Computed values

r²SCAN predicts that AgF₈Hg₂Sr (space group I4̄m2) has an effective density of valence states at 300 K of 1.4e+21 per cm³, a distance to the next valence band of its spin of 0.00 eV and a distance to the valence top of the other spin of 0.28 eV.

r²SCAN+rVV10 gives CeCl₆LiRb (space group P3̄1c) a formation energy of -2.3 eV/atom.

r²SCAN predicts that Ni₂S₂Sc₇ (space group Imm2) has a formation energy of -1.0 eV/atom.

r²SCAN predicts that the 193Ir Mössbauer resonance in Co₄IrRh (space group F4̄3m) has an isomer shift against Ir metal (Ir) of -0.37 mm/s and a quadrupole splitting (Ir) of 0.00 mm/s.

r²SCAN predicts that LaRu₂YZn (space group Imm2) has a resistivity times mean free path along worst axis of 20.1 ×10⁻¹⁶ Ω m².

r²SCAN gives CoTe₄Ti₂ (space group C2/m) a plasma frequency of 1.55 eV, a rms Fermi velocity of 1.97 ×10⁵ m/s, a resistivity times mean free path of 45.7 ×10⁻¹⁶ Ω m², a lowest plasma frequency of 1.22 eV, a highest plasma frequency of 1.70 eV and a resistivity times mean free path along best axis of 37.6 ×10⁻¹⁶ Ω m².

HSE predicts that C₁₄H₁₀N₂NiO₄S₄ (space group P1̄) has a theoretical least direct gap of 1.85 eV and a theoretical band gap with spin-orbit coupling of 1.83 eV.

r²SCAN gives CoCrRu₂ (space group P4/mmm) a nearest neighbours (Co–Ru) of 2.60 Å and a nearest neighbours (Cr–Ru) of 2.60 Å.